Calculated properties

Ti₂Cu₂GeSi (I4mm) | r²SCAN | magnetic moment per atom: 0.0 Bohr magnetons per atom
HfZrC (R3m) | r²SCAN | heat of formation: -0.7 eV/atom
ZrTaS (P4/nmm) | r²SCAN | magnetic moment per atom: 0.0 Bohr magnetons per atom
BiInO4 (P2/c) | r²SCAN | calculated min. direct gap: 0.24 eV
TaOBr₃ (C2/m), (401̄) face | r2SCAN+rVV10 | γ_surf: 0.1 J/m²
Sr₂MgCdAs₂Se (R3m), neutral selenium vacancy (V_Se) | r²SCAN | net magnetic moment of the vacancy supercell relative to the pristine supercell: 0.00 μB
Th2CAs (R-3m) | r2SCAN+rVV10 | magnetic moment per atom: 0.0 Bohr magnetons per atom
La₃AgO₆ (P2/m) | r²SCAN | D_calc: 6.66 g/cm³ | decomposition energy ΔEd (compound minus competing phases): -7 meV per atom | energy of cohesion: 6.03 eV/atom
Re₂Pd₃ (R3̄m), (0001) face | r²SCAN | γ_surf: 1.4 J/m²
Hf₃SnO₈ (P2) | r²SCAN | D_calc: 8.90 g/cm³ | decomposition energy ΔEd (compound minus competing phases): 34 meV per atom | energy of cohesion: 7.04 eV/atom
Ba₈NiTa₁₆O₂₄(PO₃)(PO₄)₁₅ (R3) | r²SCAN | D_calc: 5.57 g/cm³ | decomposition energy ΔEd (compound minus competing phases): 31 meV per atom | energy of cohesion: 6.42 eV/atom
MgZn₂O₃ (Cmc2₁) | r²SCAN | magnetic moment per atom: 0.0 Bohr magnetons per atom